Within DD-PBE0, Cl on O's site in amorphous In-Zn oxide (In:Zn = 5:1) (at an O site originally bonded to In at 2.10 Å, In at 2.11 Å, In at 2.15 Å) (remark: a learned potential made the glass; not checked against measurements; one site in one model; may include the glass's own relaxation; includes a lasting rearrangement of the glass) is found to have a (+/-) charge transition level below the CBM of -1.35 eV.